When Pb$_3$CdTe$_3$S [Pmmm] is calculated with GGA-PBEsol, the bulk modulus is 49 GPa.
When LuCuGa [P6$_3$/mmc] is calculated with PET-OMAD-S (machine-learned potential), the bulk modulus is 84 GPa.
We ran PET-OMat-S (machine-learned potential) on Mg$_6$GeO$_8$ [Fm-3m] and found that its bulk modulus is 135 GPa.
We ran WC on AgNiP [F-43m] and found that its bulk modulus is 144 GPa.
When Na$_2$YAsO$_4$ [P2/m] is calculated with SevenNet-l3i5 (machine-learned potential), the bulk modulus is 82 GPa.
When ScCu$_5$S [P4/mmm] is calculated with SevenNet-l3i5 (machine-learned potential), the bulk modulus is 95 GPa.
When Ti$_3$NiRh$_2$ [P4/mmm] is calculated with GGA-PBEsol, the bulk modulus is 198 GPa.
We ran GGA-PBEsol on ordered Ta$_{1.5}$Nb$_{1.5}$C$_2$ [Amm2] and found that its bulk modulus is 291 GPa.
When InGaAlAs$_3$ [Cc] is calculated with MACE-MPA-0 (machine-learned potential), the bulk modulus is 62 GPa.
When RuAl$_5$ [P2/m] is calculated with PET-OMat-S (machine-learned potential), the bulk modulus is 112 GPa.
We ran SevenNet-l3i5+D3(BJ) (machine-learned potential) on HfP$_2$O$_6$F$_2$ [P-3m1] and found that its bulk modulus is 37 GPa.
We ran GGA-PBEsol on Sr$_2$IrGe [R3m] and found that its bulk modulus is 29 GPa.
We ran GGA-PBEsol on Ba$_3$SnTe$_4$ [Pm-3m] and found that its bulk modulus is 34 GPa.
When Fr$_6$H$_2$BrCl$_3$ [Cm] is calculated with GGA-PBEsol, the bulk modulus is 11 GPa.
We ran SevenNet-l3i5 (machine-learned potential) on WTiSi3C5 [P3m1] and found that its bulk modulus is 196 GPa.
When Ba$_3$Ti$_2$S$_6$ [I4/mmm] is calculated with PET-OMat-S (machine-learned potential), the bulk modulus is 48 GPa.
We ran PET-MAD-S 1.6 (machine-learned potential) on Ga$_3$BP$_4$ [R3m] and found that its bulk modulus is 94 GPa.
When CaF$_2$ [P4$_2$/mnm] is calculated with GGA-PBEsol, the bulk modulus is 70 GPa. Experimentally, CaF2 (fluorite, Fm-3m) has a bulk modulus of 86 GPa (equation of state).
We ran HSE06 on BaZnGa$_3$ [I-4m2] and found that its bulk modulus is 50 GPa.
We ran GGA-PBEsol on MgHgSn$_2$P$_4$ [I-4] and found that its bulk modulus is 63 GPa.
When HgCd$_4$S$_2$Se$_3$ [R3m] is calculated with GGA-PBEsol, the bulk modulus is 55 GPa.
We ran GGA-PBEsol on La4BiAsSb2 [P2/m] and found that its bulk modulus is 59 GPa.
We ran HSE06 on ScNi$_4$Al [Cmmm] and found that its bulk modulus is 157 GPa.
We ran PET-OMat-S (machine-learned potential) on Ga$_5$AlP$_4$As$_2$ [P3m1] and found that its bulk modulus is 63 GPa.
When ScZn$_2$SbS$_5$O [P1] is calculated with GGA-PBEsol, the bulk modulus is 83 GPa.
We ran GGA-PBEsol on CaZrCu2 [P4/mmm] and found that its bulk modulus is 71 GPa.
We ran GGA-PBEsol on KNaTl$_2$Si$_2$ [P4mm] and found that its bulk modulus is 27 GPa.
When HfZrCS [P-6m2] is calculated with PET-OMAD-S (machine-learned potential), the bulk modulus is 165 GPa.
When YSnSb$_2$ [P4/mmm] is calculated with GGA-PBEsol, the bulk modulus is 60 GPa.
We ran vdW-DF on Ba$_2$Zn$_2$SiPb [P-6m2] and found that its bulk modulus is 32 GPa.
We ran SevenNet-0 (machine-learned potential) on TiMoIr3Co3 [P-4m2, No. 115] and found that its bulk modulus is 229 GPa.
When Cu$_2$Hg$_2$In$_2$Te$_3$S$_3$ [P1] is calculated with GGA-PBEsol, the bulk modulus is 56 GPa.